the transition state of the gas-phase ligand exchange WCl6 + Al(CH3)3 → W(CH3)Cl5 + Al(CH3)2Cl, singlet path by ωB97X-D3(BJ) => breaking W–Cl bond length 2.46 Å, MBO of the breaking W–Cl bond 0.69, breaking Al–C bond length 2.02 Å, MBO of the breaking Al–C bond 0.77, length of the forming W–C bond 3.05 Å, MBO of the forming W–C bond 0.36
homogeneous gas reaction WCl₅ + SiH₂ → W(SiH₂Cl)Cl₄ (bond insertion) by ωB97X-D3(BJ) => d(W-Cl) for the reacting bond of reactant 1 2.30 Å, Mayer bond order of the reacting W-Cl bond in the first reactant 1.10, atomic charge of W in the first reactant from Hirshfeld population analysis 0.51 e
homogeneous gas reaction WO₂Cl₂ + SiCl₂ → WO₂(SiCl₃)Cl (bond insertion) by ωB97X-D3(BJ) => W···Cl separation in the product after cleavage of this bond 3.70 Å, BO_Mayer(W–Cl) of the broken bond in the product 0.05, W-Si distance in the product (new bond) 2.54 Å, MBO of the newly formed W–Si bond in the product 0.86, Si-Cl distance in the product (new bond) 2.03 Å, MBO of the newly formed Si–Cl bond in the product 1.21
gaseous WCl4⁻, quartet, anion of: tungsten tetrachloride by ωB97X-D3(BJ) => distance between the central W atom and a coordinating Cl atom 2.343 Å, smallest Cl–W–Cl valence angle 90 deg, largest chlorine–tungsten–chlorine bond angle 122 deg
post-reaction complex of the ligand exchange WO₂Cl₂ + AlH₃ → WH(O)₂Cl + AlH₂Cl in the gas phase, spin-zero state by ωB97X-D3(BJ) => W-Cl bond length (bond that breaks during the reaction) 2.63 Å, W-Cl Mayer bond order (bond broken by the reaction) 0.45, Al-H bond length (bond that breaks during the reaction) 3.72 Å, Al-H Mayer bond order (bond broken by the reaction) 0.00, r_W–H (bond formed during the reaction) 1.70 Å, MBO(W–H) for the bond formed during the reaction 0.97
gaseous WOCl4 by PBE0-D3(BJ) => center-to-ligand W-Cl distance 2.282 Å, center-to-ligand W-O distance 1.661 Å, partial charge on the central W from intrinsic atomic orbitals 1.54 e, q_Bader of the central W 2.67 e
gas-phase ligand-exchange TS for WOCl₄ + Si₂H₆ → WH(O)Cl₃ + SiH₃SiH₂Cl, singlet reaction channel by ωB97X-D3(BJ) => breaking W–Cl bond length 2.58 Å, MBO of the breaking W–Cl bond 0.50, breaking Si–H bond length 1.69 Å, MBO of the breaking Si–H bond 0.38, length of the forming W–H bond 1.79 Å, MBO of the forming W–H bond 0.50
protolytic elimination of HCl from WOCl₄ + CH₃OH to form WO(CH₃O)Cl₃ in the gas phase by ωB97X-D3(BJ) => d(W-Cl) for the reacting bond of reactant 1 2.28 Å, Mayer bond order of the reacting W-Cl bond in the first reactant 1.10, atomic charge of W in the first reactant from Hirshfeld population analysis 0.69 e, length of the reacting H–O bond in the second reactant 0.96 Å, Mayer bond order in reactant 2 of the H–O bond involved in the reaction 0.98
the reactant complex of the gas-phase ligand exchange WCl5 + SiH2I2 → WCl4I + SiH2ClI, doublet by ωB97X-D3(BJ) => W-Cl bond length (bond that breaks during the reaction) 2.34 Å, W-Cl Mayer bond order (bond broken by the reaction) 0.98, Si-I bond length (bond that breaks during the reaction) 2.46 Å, Si-I Mayer bond order (bond broken by the reaction) 0.99, r_W–I (bond formed during the reaction) 2.89 Å, MBO(W–I) for the bond formed during the reaction 0.46
gaseous WCl4(NH2)2 by PBE0-D3(BJ) => d(W-Cl), centre to ligand 2.307 Å, d(W-N), centre to ligand 1.957 Å, q(W) of the central atom, IAO 1.48 e, net Bader charge on the W center 2.68 e
the transition state of the gas-phase reaction WCl5 + Si(OCH3)(OSiH3)3 → W(OSi(OSiH3)3)Cl4 + CH3Cl, doublet path, step 2 of 2; second reactant: a molecular model of a methoxy group; surface modeled: silica by ωB97X-D3(BJ) => W-Cl bond length (bond that breaks during the reaction) 2.29 Å, W-Cl Mayer bond order (bond broken by the reaction) 1.09, C-O bond length (bond that breaks during the reaction) 3.51 Å, C-O Mayer bond order (bond broken by the reaction) 0.00, r_W–O (bond formed during the reaction) 1.82 Å, MBO(W–O) for the bond formed during the reaction 1.21
gaseous WO2Cl2 by PBE0-D3(BJ) => center-to-ligand W-Cl distance 2.246 Å, center-to-ligand W-O distance 1.686 Å, partial charge on the central W from intrinsic atomic orbitals 1.67 e, q_Bader of the central W 2.70 e
gaseous WCl3Br⁻, quartet, anion of: bromotrichlorotungsten by ωB97X-D3(BJ) => distance between the central W atom and a coordinating Cl atom 2.341 Å, W–Br interatomic distance 2.487 Å, smallest angle subtended at tungsten by its bromine and chlorine neighbours 91 deg, widest angle at tungsten between W–Br and W–Cl bonds 120 deg, smallest Cl–W–Cl valence angle 90 deg, largest chlorine–tungsten–chlorine bond angle 121 deg
TS of the silylation WCl₅(g) + SiHCl₃(g) → W(SiCl₃)Cl₄(g) + HCl(g), reaction path with 2S+1 = 2 by ωB97X-V => breaking W–Cl bond length 2.55 Å, MBO of the breaking W–Cl bond 0.59, breaking H–Si bond length 1.94 Å, MBO of the breaking H–Si bond 0.21, length of the forming W–Si bond 2.80 Å, MBO of the forming W–Si bond 0.63
TS of the silylation WCl₅(g) + Si₂H₆(g) → W(SiH₃)Cl₄(g) + SiH₃Cl(g), reaction path with 2S+1 = 2 by ωB97X-D3(BJ) => breaking W–Cl bond length 2.57 Å, MBO of the breaking W–Cl bond 0.50, length of the Si-Si bond being cleaved 2.53 Å, Mayer bond order of the breaking Si-Si bond 0.60, length of the forming W–Si bond 2.59 Å, MBO of the forming W–Si bond 0.69
the gas-phase reaction WCl5 + Si(OH)(OSiH3)3 → W(OSi(OSiH3)3)Cl4 + HCl, second reactant: a molecular model of a lone silanol; surface modeled: silica by ωB97X-D3(BJ) => d(W-Cl) for the reacting bond of reactant 1 2.30 Å, Mayer bond order of the reacting W-Cl bond in the first reactant 1.10, atomic charge of W in the first reactant from Hirshfeld population analysis 0.51 e, length of the reacting H–O bond in the second reactant 0.96 Å, Mayer bond order in reactant 2 of the H–O bond involved in the reaction 0.93